[r2SCAN] (011) Zr2CoNiGeSb surface in I2_12_12_1, spin-restricted: surface energy = 1.98 J/m2
[r2SCAN] HfMoSi in P4/nmm: volume = 16.7 Å³/atom
[phonons at Γ and the response to a field (r²SCAN)] Zn2BiSb3 in P21/c: static permittivity, as AMSET was given it = 17.4, polar phonon's effective energy = 14 meV
[r²SCAN+rVV10] W4B4Se11S in P-3m1: shear modulus = 38 GPa, Young's modulus = 92 GPa